formula  space group  method  result
RbK2Sn2Br7  #44  r2SCAN+rVV10  average Bader volume per Rb atom 33.3 Å³; average Bader volume per K atom 20.6 Å³; average Bader volume per Sn atom 25.9 Å³; average Bader volume per Br atom 43.2 Å³
CaC  #12  r2SCAN+rVV10  average Bader volume per Ca atom 20.0 Å³; average Bader volume per C atom 18.6 Å³
RhPtAl  Pnma  DFT-r2SCAN  average Bader volume per Rh atom 16.8 Å³; average Bader volume per Pt atom 20.6 Å³; average Bader volume per Al atom 4.7 Å³
Mg3Zn2Ga3  #63  DFT-r2SCAN  average Bader volume per Mg atom 7.1 Å³; average Bader volume per Zn atom 21.9 Å³; average Bader volume per Ga atom 26.7 Å³
CuInGaO4  #160  r2SCAN+U  average Bader volume per Cu atom 9.9 Å³; average Bader volume per In atom 12.0 Å³; average Bader volume per Ga atom 8.2 Å³; average Bader volume per O atom 12.7 Å³
Ag5Mg3F12  #189  DFT-r2SCAN  average Bader volume per Ag atom 16.7 Å³; average Bader volume per Mg atom 4.5 Å³; average Bader volume per F atom 13.0 Å³
Co4ZnGe2  R-3m  DFT-r2SCAN  average Bader volume per Co atom 12.0 Å³; average Bader volume per Zn atom 9.9 Å³; average Bader volume per Ge atom 13.7 Å³
CaAu3In2  #191  DFT-r2SCAN  average Bader volume per Ca atom 16.1 Å³; average Bader volume per Au atom 26.0 Å³; average Bader volume per In atom 20.1 Å³
Zr6NiZn5  #71  DFT-r2SCAN  average Bader volume per Zr atom 16.5 Å³; average Bader volume per Ni atom 19.9 Å³; average Bader volume per Zn atom 19.6 Å³
Zr3BN  #63  DFT-r2SCAN  average Bader volume per Zr atom 15.0 Å³; average Bader volume per B atom 17.8 Å³; average Bader volume per N atom 12.4 Å³
Ba2AgZrS5  #36  r2SCAN+rVV10  average Bader volume per Ag atom 20.6 Å³; average Bader volume per Ba atom 25.3 Å³; average Bader volume per Zr atom 12.9 Å³; average Bader volume per S atom 28.1 Å³
HfZr3As2P2  P3m1  DFT-r2SCAN  average Bader volume per Hf atom 13.7 Å³; average Bader volume per Zr atom 14.0 Å³; average Bader volume per As atom 26.1 Å³; average Bader volume per P atom 23.2 Å³
C7H5FO2  #14  r2SCAN+rVV10  average Bader volume per C atom 9.5 Å³; average Bader volume per H atom 5.2 Å³; average Bader volume per O atom 16.6 Å³; average Bader volume per F atom 17.0 Å³
Ga2VMoO6  #15  r2SCAN+U  average Bader volume per Ga atom 9.0 Å³; average Bader volume per V atom 8.4 Å³; average Bader volume per Mo atom 13.1 Å³; average Bader volume per O atom 14.0 Å³
Na10Co4O9  P-1  r2SCAN+U  average Bader volume per Na atom 8.9 Å³; average Bader volume per Co atom 16.8 Å³; average Bader volume per O atom 18.5 Å³
RbCr4O8  I4/m  r2SCAN+U  average Bader volume per Rb atom 20.7 Å³; average Bader volume per Cr atom 7.1 Å³; average Bader volume per O atom 11.7 Å³
Cs2LiCuH4  #70  DFT-r2SCAN  average Bader volume per Cs atom 39.7 Å³; average Bader volume per Li atom 3.6 Å³; average Bader volume per Cu atom 19.0 Å³; average Bader volume per H atom 14.2 Å³
Sr2MgPt4Sn3  #115  DFT-r2SCAN  average Bader volume per Sr atom 19.2 Å³; average Bader volume per Mg atom 6.8 Å³; average Bader volume per Pt atom 29.6 Å³; average Bader volume per Sn atom 21.6 Å³
Sr2GaSbS5  #36  DFT-r2SCAN  average Bader volume per Sr atom 18.7 Å³; average Bader volume per Ga atom 12.5 Å³; average Bader volume per Sb atom 21.1 Å³; average Bader volume per S atom 29.4 Å³
Hg5Tl2Te  #8  DFT-r2SCAN  average Bader volume per Hg atom 29.6 Å³; average Bader volume per Tl atom 29.6 Å³; average Bader volume per Te atom 38.0 Å³
Ti2Ni3Zn  P4/mmm  DFT-r2SCAN  average Bader volume per Ti atom 9.7 Å³; average Bader volume per Ni atom 15.0 Å³; average Bader volume per Zn atom 12.3 Å³
NiFe(PO4)2  #11  r2SCAN+U  average Bader volume per Ni atom 8.2 Å³; average Bader volume per Fe atom 7.7 Å³; average Bader volume per P atom 2.8 Å³; average Bader volume per O atom 13.8 Å³
CaSbAsO6  #163  DFT-r2SCAN  average Bader volume per Ca atom 12.3 Å³; average Bader volume per Sb atom 9.1 Å³; average Bader volume per As atom 5.9 Å³; average Bader volume per O atom 14.1 Å³
RaPtCl5  C2/c  r2SCAN+rVV10  average Bader volume per Ra atom 30.6 Å³; average Bader volume per Pt atom 15.9 Å³; average Bader volume per Cl atom 26.6 Å³
V3Ir2Pt  #123  DFT-r2SCAN  average Bader volume per V atom 9.4 Å³; average Bader volume per Ir atom 18.1 Å³; average Bader volume per Pt atom 18.7 Å³
(ClO2)NbF6  #59  r2SCAN+rVV10  average Bader volume per Nb atom 8.5 Å³; average Bader volume per Cl atom 9.9 Å³; average Bader volume per O atom 15.8 Å³; average Bader volume per F atom 15.4 Å³
ZrTi2Ni2  #127  DFT-r2SCAN  average Bader volume per Zr atom 17.7 Å³; average Bader volume per Ti atom 11.2 Å³; average Bader volume per Ni atom 18.3 Å³
C5H6Cl2GaN  #2  r2SCAN+rVV10  average Bader volume per N atom 13.1 Å³; average Bader volume per H atom 6.9 Å³; average Bader volume per Ga atom 12.2 Å³; average Bader volume per C atom 10.7 Å³; average Bader volume per Cl atom 33.7 Å³
BaSrRhO3  #12  DFT-r2SCAN  average Bader volume per Ba atom 23.1 Å³; average Bader volume per Sr atom 16.3 Å³; average Bader volume per Rh atom 17.0 Å³; average Bader volume per O atom 13.5 Å³
Cs4HfTe4  I-42m  r2SCAN+rVV10  average Bader volume per Cs atom 43.1 Å³; average Bader volume per Hf atom 17.1 Å³; average Bader volume per Te atom 61.9 Å³
TaRuAu  #107  DFT-r2SCAN  average Bader volume per Ta atom 12.8 Å³; average Bader volume per Ru atom 16.9 Å³; average Bader volume per Au atom 19.2 Å³
Cu2ZnTe3  #9  r2SCAN+rVV10  average Bader volume per Cu atom 16.3 Å³; average Bader volume per Zn atom 16.7 Å³; average Bader volume per Te atom 34.8 Å³